r2SCAN gives Sc on the Sr site (Sc(Sr)) in SrCu2B2O6 (space group I4/mcm, #140) (sublattice concentration 1/4) (remark: not the ground state) a cell spin magnetic moment of 7 Bohr magnetons and a maximum local spin moment of 0.660 Bohr magnetons.
LDA gives a neutral As antisite on the P site (As(P)) in AsP3 (space group R3, #146) (calculated in a cell of 36 atoms) a computed width of the largest electronic gap close to E_F of 1.086 eV and a computed occupied-unoccupied gap of 1.086 eV.